formula & space group & theory & result \\
\hline
orthorhombic Al3Y2Zn4 & Cmce & DFT-r2SCAN & average atomic basin volume of yttrium from Bader analysis 16.6 Å³; average atomic basin volume of zinc from Bader analysis 21.4 Å³; average atomic basin volume of aluminum from Bader analysis 15.5 Å³ \\
Fr2RuBr6 & Fm-3m & r²SCAN+rVV10 & average atomic basin volume of francium from Bader analysis 39.6 Å³; average atomic basin volume of ruthenium from Bader analysis 14.1 Å³; average atomic basin volume of bromine from Bader analysis 35.3 Å³ \\
monoclinic AsF2Mn & Pm & r²SCAN+U+rVV10 & average atomic basin volume of manganese from Bader analysis 10.7 Å³; average atomic basin volume of arsenic from Bader analysis 32.2 Å³; average atomic basin volume of fluorine from Bader analysis 15.2 Å³ \\
tetragonal Al2AuPt9 & P4/mmm & DFT-r2SCAN & average atomic basin volume of platinum from Bader analysis 17.3 Å³; average atomic basin volume of gold from Bader analysis 15.8 Å³; average atomic basin volume of aluminum from Bader analysis 5.0 Å³ \\